Calculated properties

Task: estimate the r2SCAN result for an O atom (bonded to 4 In; 2.49 Å from the defect) at two interstitial H from a split H2 (charge 0; as one H on metal and a hydroxyl; the metals nearest to either H are In at 1.9 Å, In at 2.1 Å, In at 2.6 Å, In at 2.6 Å and In at 3.1 Å) in amorphous In2O3 (remark: not checked against measurements; a learned potential made the glass; includes a lasting rearrangement of the glass; with the core hole its sign may differ).
Answer: initial-state O 1s binding-energy shift (relative to its element's mean in the defect-free film) 0.18 eV and initial-state O 1s binding-energy shift (relative to the same atom without the defect) -0.43 eV

Task: estimate the r2SCAN+rVV10 result for the P21/c monoclinic phase of ZrO2 with Ga dopants on 3.12% of cation sites and V co-dopants on 3.12% (fully relaxed, single Zr30GaVO64 SQS).
Answer: monoclinic angle 98.9 degrees and volume per cation site 34.94 Å³

Task: estimate the RPBE ΔSCF on r2SCAN+rVV10 geometries result for an N atom (bonded to H, C and Si) of intact adsorbed SiH2(NHtBu)2 on NiSi(010) (clean surface, Pnma indexing, b = shortest axis) (coverage 0.44 × 10¹⁴ cm⁻²) (remark: not checked against measurements; the thin slab distorts; the surface is metastable, as it has a lower form).
Answer: core-level N 1s binding-energy shift (relative to N bonded to H, C and Si in gaseous SiH2(NHtBu)2, after adding the adsorbate-free surface's work function) -0.34 eV

Q: What does HSE06 ΔSCF on r2SCAN+rVV10 geometries give for a surface O atom (bonded to Hf, and to Mo of the adsorbate; 0.7 Å above the adsorbate-free surface's top heavy atom) beside reacted MoF6 (split into F5Mo (on O) and F (on Hf)) on aminated monoclinic HfO2(001) with 3.8 × 10¹⁴ cm⁻² bridging NH2 and 3.8 × 10¹⁴ cm⁻² bridging OH (coverage 0.95 × 10¹⁴ cm⁻²) (remark: its lab check passed, but had no case like this; the surface is metastable, as it has a lower form; other products may be lower; less sure, as electrons probably drifted into a level that the hole pulls down)?
A: The core-level O 1s binding energy (from the vacuum level of the adsorbate-free surface, calibrated to one measured line) is 536.05 eV and the core-level O 1s binding-energy shift (relative to the substrate's own line) is 1.35 eV.

Q: What does PBE0-D3(BJ)//ωB97X-D3(BJ) give for the gas-phase abstraction Al(CH3CH(CH3)O)(CH3)2 + O → Al(CH3CH(CH3)O)(CH2)(CH3) + OH (remark: the same calculation in ωB97M-V missed its lab check on activation energies; the saddle lies below the separated products)?
A: The activation enthalpy at 298 K (from separated reactants, triplet path) is -118.2 kJ/mol.

Task: estimate the r2SCAN result for the Σ = 5 (210) symmetric tilt boundary about [001] in fcc copper decorated with substitutional phosphorus (1 P per 0.14 nm² of GB, tension ⊥ GB, 0 K, fixed lateral cell, 30-site bicrystal, min. lateral size 3.6 Å, GB–GB distance 12 Å, ε = 0 at the clean bicrystal's length) (remark: not fully relaxed).
Answer: radius of the largest void, to the nearest nucleus (at 21% strain) 2.8 Å and largest lateral slip between neighbouring atoms (at 21% strain) 2.1 Å

Task: estimate the PBEsol ΔSCF on r2SCAN+rVV10 geometries result for a surface Al atom (bonded to 3 N, and to C of the adsorbate; 1.7 Å below the adsorbate-free surface's top heavy atom; Al-N 1.90 to 1.91 Å, Al-adsorbate C 2.08 Å) beside intact adsorbed GaMe3 on AlN(0001), with three F for every four top Al atoms (coverage 1.00 per nm²) (remark: its lab check passed, but had no case like this; the slab has an unscreened polarization field; the slab's own field lowers the top's lines by roughly 0.55 eV against the substrate's; its calibration, in a metal, may not carry over; at best metastable, as a reacted form is lower; a bond of the surface opens).
Answer: core-level Al 2p3/2 binding energy (from the vacuum level of the adsorbate-free surface, calibrated to one measured line) 79.74 eV

Q: What does LC-ωPBE-D3(BJ)/SMD//B3LYP-D4 give for the aqueous GaCl2(H2O)-AsH2 + OH⁻ reaction (Ga–As cleavage, GaAs cluster model) (3 additional explicit water molecules, 1 M etchant, hydrolysis) (remark: this method missed its lab check; includes the metal's uptake of water; the metal may hold too few waters)?
A: The Gibbs energy of the first transition state relative to the separated reactants (Ga-O forms and Ga-As breaks, 25 °C) is 48.7 kJ/mol and the Gibbs energy of the intermediate relative to the separated reactants (with the bond broken and no new group other than water on the metal, 25 °C) is 28.0 kJ/mol.